Simulation summary

[r2SCAN] ZrN (Fm-3m), K migration by the vacancy mechanism, on Zr's site, paired with a vacancy of Zr, rich limits set by the pure elements or spontaneous vacancies, ignoring other compounds (remark: this method missed its lab check; diffusion in real samples may be far faster): Zr-rich activation energy for diffusion via equilibrium vacancies = 6.32 eV, N-rich activation energy for diffusion via equilibrium vacancies = 4.11 eV
[PBEsol on r2SCAN geometries] OsAl (#221), vacancy-assisted Y migration, Al-site species + V_Al pair, chemical-potential range cut off by elemental precipitation or spontaneous vacancies, stability against other compounds not imposed (remark: the same calculation in r2SCAN missed its lab check; an upper bound; diffusion in real samples may be far faster): Os-rich activation energy for diffusion via equilibrium vacancies = 5.96 eV, Al-rich activation energy for diffusion via equilibrium vacancies = 6.66 eV